Calculated properties

crystal; case; method; remark; result
the aqueous cleavage of the Si-O bond of Si(OSiH3)3-OH (a cluster model of SiO2) by HF with H3O⁺; 3 further explicit waters, etchant at 1 mol/L, its parts already together, associative path; PBE0-D3(BJ)/SMD//B3LYP-D4; this method missed its lab check; "relative Gibbs energy of the pre-reactive complex (25 °C, separated reactants as zero) 19.8 kJ/mol; Gibbs free energy of the first transition state (Si-F bond formation and 2 H transfers) relative to the separated reactants at 25 °C 77.3 kJ/mol; relative free energy ΔG of the adduct IM1 at 25 °C (separated reactants taken as zero) 55.7 kJ/mol; free energy of intermediate 2 (an adduct) with respect to the isolated reactants at 25 °C 42.0 kJ/mol; relative Gibbs energy of TS3 (Si-O scission, 25 °C, separated reactants = 0) 50.4 kJ/mol; G(product complex) − G(separated reactants) at 25 °C 10.2 kJ/mol"
splitting of Ge(OH)3-OSiH3 (model cluster for the oxide of SiGe) at its Ge–O bond with HF2⁻ as the etchant in aqueous medium; 3 additional explicit water molecules, 1 M etchant, associative mechanism; r2SCAN-D4/SMD//B3LYP-D4; this method missed its lab check; "relative Gibbs energy of the pre-reactive complex (25 °C, separated reactants as zero) 2.5 kJ/mol; relative Gibbs energy of TS1 (Ge-F formation, 25 °C, separated reactants taken as zero) 17.8 kJ/mol; Gibbs free energy of the intermediate (adduct) relative to the separated reactants at 25 °C -5.2 kJ/mol; ΔG(separated reactants → TS2) for Ge–O bond cleavage with transfer of hydrogen at 25 °C 24.0 kJ/mol; G(product complex) − G(separated reactants) at 25 °C -18.7 kJ/mol"
aqueous NbO(OH)2-ONbO(OH)2 + HCl reaction (Nb–O cleavage, Nb2O5 cluster model); via initial addition of the incoming ligand to the metal, 1 M etchant as a preformed complex, 3 added explicit waters; LC-ωPBE-D3(BJ)/SMD//B3LYP-D4; "this method missed its lab check; includes the metal's uptake of water; the metal may hold too few waters; forms with a further bridge, which can be much lower, were left out"; "relative Gibbs energy of the pre-reactive complex (25 °C, separated reactants as zero) -33.3 kJ/mol; relative Gibbs energy of TS1 (Nb-Cl formation, 25 °C, separated reactants taken as zero) -9.3 kJ/mol; ΔG for forming the first intermediate, with the bond unbroken and a new non-water ligand on the metal, from the separate reactants at 25 °C -49.0 kJ/mol; TS2 free energy vs. free reactants (2 H transfers, 25 °C) 0.4 kJ/mol; relative free energy of the bond-intact second intermediate bearing a new non-aqua ligand on the metal (25 °C, sum of isolated reactants set to zero) -27.0 kJ/mol; relative Gibbs energy of TS3 (Nb-O scission, 25 °C, separated reactants = 0) 5.7 kJ/mol"
SiH2(OH)-Si(OH)3 + CH3CO3H reaction (aqueous Si-Si oxidation, cluster model of Si); stepwise oxidative pathway, 1 M etchant, 3 added explicit waters; r2SCAN-D4/SMD//B3LYP-D4; this method missed its lab check; "relative Gibbs energy of the pre-reactive complex (25 °C, separated reactants as zero) 2.4 kJ/mol; relative Gibbs energy of TS1 (Si-O formation, 25 °C, separated reactants taken as zero) 61.5 kJ/mol; ΔG(INT) vs. separated reactants (bond intact, 25 °C) 42.3 kJ/mol; ΔG(TS2) vs. separated reactants (Si–O forming, Si–Si and O–O breaking, 25 °C) 35.4 kJ/mol; G(product complex) − G(separated reactants) at 25 °C -572.8 kJ/mol"
HF-assisted hydrolysis of the Si-Br bond of Si(SiH3)3-Br (cluster model of halogen-etched Si) in water; 3 additional explicit water molecules, 1 M etchant, associative mechanism; PBE0-D3(BJ)/SMD//B3LYP-D4; this method missed its lab check; "relative Gibbs energy of the pre-reactive complex (25 °C, separated reactants as zero) 33.6 kJ/mol; Gibbs free energy of the intermediate (adduct) relative to the separated reactants at 25 °C 30.4 kJ/mol; G(product complex) − G(separated reactants) at 25 °C 12.0 kJ/mol"
the aqueous oxidation of the Ge-Si bond of Ge(OH)2F-SiH3 (a cluster model of SiGe) by peracetic acid; 3 further explicit waters, etchant at 1 mol/L, multistep oxidation; r2SCAN-D4/SMD//B3LYP-D4; this method missed its lab check; "relative Gibbs energy of the pre-reactive complex (25 °C, separated reactants as zero) 14.1 kJ/mol; Gibbs free energy of the intermediate (adduct) relative to the separated reactants at 25 °C 26.0 kJ/mol; ΔG(TS2) vs. separated reactants (Si–O forming, Ge–Si and O–O breaking, H transfer, 25 °C) 64.9 kJ/mol; G(product complex) − G(separated reactants) at 25 °C -416.2 kJ/mol"
Si(OSiH3)2F–OSiH3 + H3O⁺(aq) (Si–O acid hydrolysis, SiO2 cluster model); 3 additional explicit water molecules, 1 M etchant, associative mechanism; r2SCAN-D4/SMD//B3LYP-D4; "this method missed its lab check; probably too high, as the hydronium must stay beside the bond"; "relative Gibbs energy of the pre-reactive complex (25 °C, separated reactants as zero) 37.3 kJ/mol; relative Gibbs energy of TS1 (Si-O formation, 25 °C, separated reactants taken as zero) 74.2 kJ/mol; Gibbs free energy of the intermediate (adduct) relative to the separated reactants at 25 °C 71.0 kJ/mol; G_rel of the second TS (Si–O bond rupture with 2 H transfers, 25 °C, isolated reactants = 0) 101.5 kJ/mol; G(product complex) − G(separated reactants) at 25 °C 49.8 kJ/mol"
the aqueous cleavage of the Si-C bond of SiF3-CH3 (a cluster model of a low-k organosilicate) by water (helped by NH3); 3 further explicit waters, etchant at 1 mol/L, associative path; r2SCAN-D4/SMD//B3LYP-D4; this method missed its lab check; "relative Gibbs energy of the pre-reactive complex (25 °C, separated reactants as zero) 27.2 kJ/mol; Gibbs free energy difference ΔG at 25 °C of transition state 1 (Si-O formation accompanied by H transfer) with respect to the sum of the isolated reactants 34.2 kJ/mol; Gibbs free energy of the intermediate (adduct) relative to the separated reactants at 25 °C -16.0 kJ/mol; Gibbs energy of the second transition state relative to the separated reactants (Si-O forms, Si-C breaks and H transfer, 25 °C) 115.1 kJ/mol; G(product complex) − G(separated reactants) at 25 °C -119.9 kJ/mol"
aqueous oxidation of the Si-Si bond of Si(BH3⁻)(SiH3)(OH)-SiH3 (a cluster model of silicon with boron) by peracetic acid; microsolvated by 3 additional waters, 1 mol/L etchant, concerted oxidation; PBE0-D3(BJ)/SMD//B3LYP-D4; this method missed its lab check; "relative Gibbs energy of the pre-reactive complex (25 °C, separated reactants as zero) 14.2 kJ/mol; Gibbs energy of the transition state relative to the separated reactants (2 Si-O bonds form, Si-Si breaks, O-O breaks and 5 H transfers, 25 °C) 92.1 kJ/mol; G(product complex) − G(separated reactants) at 25 °C -485.2 kJ/mol"
aqueous cleavage of the Si-O bond of Si-OH at a corner of the cube Si8O12, whose other corners bear H (a cluster model of SiO2) by HF; 3 additional explicit water molecules, 1 M etchant, associative mechanism; ωB97M-V/SMD//B3LYP-D4; this method missed its lab check; "relative Gibbs energy of the pre-reactive complex (25 °C, separated reactants as zero) 22.8 kJ/mol; Gibbs free energy of the intermediate (adduct) relative to the separated reactants at 25 °C 2.7 kJ/mol; free energy of the second transition state (Si–O bond breaking) relative to the isolated reactants at 25 °C 45.0 kJ/mol; G(product complex) − G(separated reactants) at 25 °C 17.2 kJ/mol"
the aqueous cleavage of the B-O bond of [BF2(OH)-OH]⁻ by HF; 3 further explicit waters, etchant at 1 mol/L, dissociative path; r2SCAN-D4/SMD//B3LYP-D4; this method missed its lab check; "relative Gibbs energy of the pre-reactive complex (25 °C, separated reactants as zero) -1.4 kJ/mol; G(intermediate) − G(separated reactants) at 25 °C (bond cleaved, no new bond in its place) 46.9 kJ/mol; G(product complex) − G(separated reactants) at 25 °C -15.6 kJ/mol"
aqueous oxidation of the Si-C bond of Si(OH)3-CH3 (a cluster model of a low-k organosilicate) by HO2⁻; stepwise oxidative pathway, 1 M etchant, 3 added explicit waters; ωB97M-V/C-PCM//B3LYP-D4; this method missed its lab check; "relative Gibbs energy of the pre-reactive complex (25 °C, separated reactants as zero) -14.6 kJ/mol; relative Gibbs energy of TS1 (Si-O formation, 25 °C, separated reactants taken as zero) 26.3 kJ/mol; Gibbs free energy of the intermediate (adduct) relative to the separated reactants at 25 °C 22.0 kJ/mol; G(product complex) − G(separated reactants) at 25 °C -339.1 kJ/mol"